Calculated properties

| crystal | system | method | remark | result |
|---|---|---|---|---|
| hydrogen-passivated (2×1) reconstruction of the silicon (001) surface, outside the reaction site | reaction Ga(CH3)3(g) → Ga(CH3)2* + CH3* (dissociative adsorption) at the two atoms of one dimer (bare Ge and bare Ge), surface supercell of 2.36 nm² | HSE06-D3(BJ)//r²SCAN+rVV10 | not checked against measurements | energy of adsorption before reaction, with negative values for bound states -0.77 eV; product energy referenced to the separated reactants -2.46 eV |
| Si(111) covered by 1 ML F (one per top Si atom) | etch step (*Si)3Si• + CF4(g) → (*Si)3SiF + CF3(g) (the dangling bond taking F from CF4), cell area 1.15 nm² | HSE06-D3(BJ)//r²SCAN+rVV10 with a CCSD(T) cluster correction | not checked against measurements | energy of adsorption before the reaction step (negative if bound) -0.11 eV; reaction energy at infinite separation of both reactants and products -0.11 eV; energy of the adsorbed product state with respect to the separated reactants -0.22 eV; ΔE_des of the gaseous product 0.11 eV |
| α-cristobalite SiO2(101) terminated by 4.9 non-geminal single silanol groups per nm² | reaction O-H* + Si2H6 → O-SiH3* + SiH4 (first ligand exchange), surface supercell of 1.63 nm² | ωB97M-V//r²SCAN+rVV10 | not checked against measurements | energy of adsorption before reaction, with negative values for bound states -0.39 eV; E_rxn (separated products vs. separated reactants) -1.11 eV; pre-desorption reaction energy, from separated reactants to adsorbed products -1.38 eV; energy of desorption of the gaseous product 0.26 eV |
| hydroxylated wurtzite ZnO(0001) with 5.6 bridging OH/nm² | reaction O-H* + ZnEt2 → O-ZnEt* + C2H6 (first ligand exchange), surface supercell of 1.08 nm² | rev-vdW-DF2//r²SCAN+rVV10 | not checked against measurements; the polar slab has an unscreened field | energy of adsorption before reaction, with negative values for bound states -0.96 eV; reaction energy from separated reactants to separated products, best site found -1.33 eV; pre-desorption reaction energy, from separated reactants to adsorbed products -1.63 eV |
| (0001) surface of β-Si3N4 covered by 6.0 NH2 and 6.0 NH per nm² | reaction N-H* + MoF6 → N-MoF5* + HF (first ligand exchange), surface supercell of 1.50 nm² | HSE06-D3(BJ)//r²SCAN+rVV10 | not checked against measurements | energy of adsorption before reaction, with negative values for bound states -1.04 eV |
| hydroxylated monoclinic ZrO2(001), with 7.5 bridging OH per nm² | reaction O-H* + HfCp(NMe2)3 → O-Hf(C5H5)(NMe2)2* + HNMe2 (first ligand exchange), simulation cell of area 1.07 nm² | rev-vdW-DF2//r²SCAN+rVV10 | not checked against measurements; a ligand has slipped in that state | energy change on reactant adsorption (adsorbed minus separated) -0.97 eV |